Simulation summary

r2SCAN meta-GGA predicts that LiSr2Co2N3 (C2/c) has a largest spin moment within a sphere of 1.50 μB and a best other order less best altermagnet of -103 meV per magnetic atom. r2SCAN meta-GGA gives V2Ni9Al (P4/mmm) a largest spin moment within a sphere of 0.53 μB. r2SCAN meta-GGA gives CoRh5Ga4 (P4/mmm) a largest spin moment within a sphere of 2.29 μB. r2SCAN+U gives MgCdPu2O8 (Cmmm) a largest spin moment within a sphere of 1.98 μB. r2SCAN meta-GGA gives Zr5Mn4Cu (P4/mmm) a largest spin moment within a sphere of 3.70 μB. r2SCAN meta-GGA predicts that Zr3Ti3Ga2Si (P-62m) has a largest spin moment within a sphere of 0.43 μB. r2SCAN meta-GGA predicts that PtRhF6 (P-1) has a largest spin moment within a sphere of 0.52 μB. r2SCAN meta-GGA predicts that CaNi2Ga2 (I4/mmm) has a largest spin moment within a sphere of 0.22 μB. r2SCAN+U predicts that V2O3 (Pbca) has a largest spin moment within a sphere of 1.56 μB and a best other order less best altermagnet of -11 meV per magnetic atom. In the lab, V2O3 (monoclinic, C2/c) shows an ordered moment of 1.2 μB (for V, low-temperature insulating phase). r2SCAN+U predicts that BaFe2(P2O7)F2 (Pmmn) has a largest spin moment within a sphere of 3.45 μB and a best other order less best altermagnet of -1.1 meV per magnetic atom. r2SCAN+U gives CaMn3(CO3)4 (R32) a largest spin moment within a sphere of 4.25 μB. r2SCAN meta-GGA predicts that Sc5Co2PdIn2 (P4/mbm) has a largest spin moment within a sphere of 0.75 μB, a mean spin splitting in the top 1 eV of filled states of 0.038 eV and a mean spin splitting in the bottom 1 eV of empty states of 0.026 eV. r2SCAN meta-GGA predicts that AuCrGeS3 (Cmcm) has a largest spin moment within a sphere of 2.73 μB and a best other order less best altermagnet of -2.9 meV per magnetic atom. r2SCAN+U predicts that ushkovite (MgFe2(PO4)2(OH)2·8H2O) has a largest spin moment within a sphere of 4.05 μB. r2SCAN meta-GGA predicts that Mn3FeP4 (Pm) has a largest spin moment within a sphere of 2.35 μB. r2SCAN meta-GGA predicts that SrFe2Ga9 (P6/mmm) has a largest spin moment within a sphere of 1.27 μB.